DFT results

NbWS4 (Amm2) | HSE06+D3(BJ) (remark: doubtful) | calculated E_g 0.00 eV
SrMgZn2H7F (Amm2) | GLLB-SC | hole effective mass (harmonic mean over directions) 0.790 m₀